Within PET-OMat-S (machine-learned potential), LaIrNi2 in #160 is found to have a min. optical phonon freq. at Γ (imag. as negative) of 50.81 cm^-1. Heusler DyPd2Sn was studied in MS-B86bl, where its magnetic moment equals 1.2 μB/atom. Within DFT (PBEsol), the neutral point defect Au(Mg) in MgAu2O4 in #15 (28-atom cell, μ_i = μ_i(pure element)) (remark: doubtful: it relaxed to a cell whose proportions differ from the given one's by over 8%) is found to have a defect formation enthalpy ΔH_f of 6.4 eV. Within DFT (r2SCAN), the point defect Ga(Ge) in MgLu2Ge2 in #127 (1 of 12 replaced) is found to have a near-Fermi-level density of states (DOS, window half-width ≈ 0.4 eV) of 0.292 states/eV per atom. A (100)-oriented surface of ordered Mg0.5Cd0.5S0.5Se0.5 in #31 (8.3 Å thick layer) was studied in PET-OMAD-S+D3(BJ) (machine-learned potential), where its E_surf equals 0.6 J/m^2. The neutral point defect V(Zr) (11-fold site) in Zr6CoSe2 in #157 (27-atom host supercell) was studied in DFT (r2SCAN), where its average outward breathing displacement of the defect's nearest neighbours equals -0.042 Å and its maximum host-atom displacement Δr_max equals 0.146 Å. Within PET-MAD-S 1.6 (machine-learned potential), the (100) surface of LaAuAl in Imm2 (9.2 Å film) is found to have an E_surf of 1.3 J/m^2. Within MACE-MPA-0 (machine-learned potential), Co2RhNiAgAl5 in #38 is found to have a θ_D from the mean sound velocity of 423.8 K.